First-principles data

AlICl₆ (P2₁), point defect Clᵢ, in equilibrium with the host's decomposition products
functional: r²SCAN+rVV10 with HSE06 band edges
remark: From another starting structure this defect rearranged the whole cell, so a lower form exists, its energies are upper limits, and its levels may be wrong
energy of defect formation with the Fermi level at the gap centre: 1.01 eV

C₄H₈Li₂O₈(010) slab (P1̄), terminated by a half-occupied layer of H, with a half-occupied layer of Li, O, a half-occupied layer of H and O beneath
functional: r²SCAN+rVV10
mean of the two principal surface stresses (tension positive): 0.0 N/m

YSi₃N₅ (P2₁2₁2₁), point defect Mg_{Y}
functional: r²SCAN with HSE06 band edges
remark: further charges may be stable
zero-phonon transition energy for electron capture by the q = 0 defect: 3.87 eV
reorganisation energy λ for electron capture by a centre of charge 0: 0.83 eV
average phonon energy for electron capture in charge state 0: 82 meV
Huang–Rhys factor (lower bound) for electron capture in the 0 charge state: 10.0
classical electron capture barrier ΔE_b (initial charge 0): 2.81 eV
emission maximum assuming radiative electron capture by a center of charge 0: 3.05 eV

Cu₂HgSnS₄ (I4̄2m), point defect N_{S}
functional: r²SCAN with HSE06 band edges
trap level E_t − E_v (0/-): 0.03 eV
trap depth E_c − E_t (0/-): 0.66 eV